Simulation summary

HfVSe2Te2 (P2/m, No. 10), lattice parameters set to HfZrSe2Te2 values | r2SCAN+D3(BJ) | frequency of the lowest Γ-point optical mode (negative values denote imaginary frequencies) 66.36 1/cm
RbPSSe2 (Immm, No. 71) | DFT (PBEsol) | formation enthalpy -0.6 eV atom⁻¹
W2S3Te (P3m1), -1% uniaxial strain along [11-20] | B1WC | calculated energy gap 1.2 eV
Sn2Ge3SSe4 (R3m, No. 160) | HISS (remark: doubtful: it relaxed to a cell whose proportions differ from the given one's by over 8%) | mean atomic volume 25 A^3/atom
AgMgAlTe3 (Cm, No. 8) | DFT (r2SCAN) | mean atomic volume 32 A^3/atom
WPO4 (Amm2, No. 38) | DFT (r2SCAN) | volumetric mass density 4.962 g cm⁻³ | average nearest-neighbour interatomic distance 1.712 angstrom | cell length b 5.352 angstrom | unit-cell edge length c 5.371 angstrom | average of the 6 shortest interatomic distances from the P site 2.777 angstrom
CaLaSe2 (P4/mmm) | DFT (r2SCAN) | mean atomic volume 27 A^3/atom
InAl3Sb4 (P3m1, No. 156) | DFT (PBEsol) | mean atomic volume 30 A^3/atom
Ir3Te8 (R-3, No. 148) | HSE12s | calculated energy gap 0.0 eV
HgZn3Se4 (P-43m) | DD-r2SCANH+SOC | calculated energy gap 1.7 eV
MgLu2HfO6 (R-3, No. 148) | hybrid DFT (HSE06) | formation enthalpy -3.4 eV atom⁻¹
CsKAgSb (P21/m, No. 11), (001) plane strained biaxially by -1.2% | MACE-MPA-0 (machine-learned potential) | elastic strain energy 0.673 meV/atom | mean in-plane normal stress in the tension-positive convention -0.218 GPa